CdSeTe$_{3}$Zn$_{3}$ (P3m1, #156), P = 3 GPa by PBE → volume per atom 28.2 A^3/atom
NaAuRe2O8 (I-4) by PBEsol → volume per atom 13.7 A^3/atom